Simulation summary

compound & symmetry & case & theory & remark & result \\
\hline
cubic Pd7Au & #225 & Co_Pd center (next to 2 Au and 10 Pd), sublattice concentration 1/28 & DFT-r2SCAN & - & density of states within about 0.4 eV of the Fermi energy 1.194 states/eV per atom; spin polarization around the Fermi energy -32.53 %; total spin moment per cell 12.11 Bohr magnetons; maximum site-projected spin moment 2.398 Bohr magnetons \\
tetragonal Ag2Al & #129 & Pt_Ag center (next to 12 Ag), sublattice concentration 1/16 & DFT-HSE06 & doubtful & density of states within about 0.4 eV of the Fermi energy 0.320 states/eV per atom \\
rhombohedral La2FePdO6 (11-20) & #148 & d_slab = 8.5 Å & DFT-HSE06 & not the ground state & IP 5.88 eV \\
trigonal Pb6Se5Te (10-10) & #164 & d_slab = 11.3 Å & DFT-PBEsol & - & EA 4.16 eV \\
LaNiN & P42/mmc & Pd substituting for Ni, 25% Pd & MS0 & - & density of states within about 0.4 eV of the Fermi energy 0.336 states/eV per atom \\
YPdTl & P31m & In substituting for Tl, 1 in 9 & DFT-PBEsol & - & density of states within about 0.4 eV of the Fermi energy 0.612 states/eV per atom \\
hexagonal CeIrSn & #189 & - & DFT-PBEsol & - & density of states within about 0.4 eV of the Fermi energy 3.132 states/eV per atom; spin polarization around the Fermi energy 7.89 %; maximum site-projected spin moment 0.086 Bohr magnetons \\
tetragonal W3B2 & #127 & - & HISS & - & density of states within about 0.4 eV of the Fermi energy 0.336 states/eV per atom \\
beta-Al2TiO5 & - & Cr_Ti center, sublattice concentration 1/6 & DD-r2SCANH & - & computed widest DOS gap near the Fermi level EF 4.377 eV; computed gap between the highest occupied and lowest unoccupied levels 4.377 eV; total spin moment per cell 2 Bohr magnetons; maximum site-projected spin moment 1.760 Bohr magnetons \\
cubic Ni4AuS8 & #216 & Au_Ni× center, vs. pure elements, 26 atoms/cell & DFT-PBEsol & - & ΔEf 1.78 eV \\
ZrTiSe4 & P2/m & W substituting for Ti, 1 in 4 & DFT-r2SCAN & - & density of states within about 0.4 eV of the Fermi energy 0.373 states/eV per atom \\
tetragonal Fe5Pt2Pd2Ni (110) & #99 & d_slab = 7.5 Å & DFT-PBEsol & - & magnetic moment 1.69 μB/atom \\
Ba2SrTeO6 & R-3 & Ag substituting for Sr, 1 in 4 & DFT-r2SCAN & - & total spin moment per cell 1 Bohr magnetons; maximum site-projected spin moment 0.372 Bohr magnetons \\
hexagonal Mg2RuGa & #194 & Ag_Ru center, sublattice concentration 1/8 & DFT-HSE06 & - & density of states within about 0.4 eV of the Fermi energy 0.451 states/eV per atom \\
trigonal SrCa2N2 (11-20) & #164 & d_slab = 9.8 Å & mBEEF & - & EA 2.14 eV \\
rhombohedral ordered Cd0.4Zn0.6Se (11-20) & #160 & d_slab = 8.2 Å & Stillinger-Weber (force field) & - & surface energy 0.85 J/m² \\
tetragonal LaIrCoP2 & #119 & C_i× center, 25-atom supercell & DFT-HSE06 & - & density of states within about 0.4 eV of the Fermi energy 0.274 states/eV per atom \\
Hf4SSe4Te3 & P1 & neutral Se vacancy (site 2 of 4), 24-atom cell & HSE06+D3(BJ) & - & density of states within about 0.4 eV of the Fermi energy 0.224 states/eV per atom \\
monoclinic Y6Ag4AlGa & #12 & - & DFT-PBEsol & - & mean atomic volume 22.9 Å³/atom \\
tetragonal MgIrZn2 (100) & #139 & d_slab = 5.7 Å & DFT-r2SCAN & doubtful & density of states within about 0.2 eV of the Fermi energy 0.416 states/eV per atom \\
Co5Te6 & - & (10-11)-cut slab, ≈11 Å thick, Te → S substitution at the outermost Te sites & DFT-r2SCAN & - & density of states within about 0.2 eV of the Fermi energy 0.747 states/eV per atom \\
MnPt3O8 & - & sheet & r2SCAN+rVV10 & - & maximum site-projected spin moment 2.768 Bohr magnetons \\
YPt2Al & R-3m & (11-20) surface, 6.5 Å film & DFT-r2SCAN & - & density of states within about 0.2 eV of the Fermi energy 0.476 states/eV per atom \\
tetragonal Ta2NbSb & #131 & Mo_Nb center, sublattice concentration 1/8 & OFR2 & doubtful: it includes the strain energy of another functional's geometry & substitution energy 0.30 eV \\